Compound & Case & Theory & Remark & Minimum Al–Ru bond length [Å] & Largest bonded Al–Ru distance [Å] & Shortest Al–Al bond length [Å] & Longest Al–Al bond length [Å] & Al–O(ads) bond length [Å] \\
\hline
bare RuAl (110) substrate & surface Al atom (bonded to 6 Ru and 2 Al, and to O of the adsorbate; 0.2 Å above the adsorbate-free surface's top heavy atom) beside reacted AlMe2(OiPr) (split into C4H10AlO (on Al and Ru) and CH3 (on Ru)), θ = 1.00 nm⁻² & r2SCAN+rVV10 & other products may be lower & 2.60 & 2.68 & 2.98 & 3.00 & 1.94 \\